WSn3O8 (#71) | PBEsol | mean distance from W to its 6 nearest neighbours 1.988 Å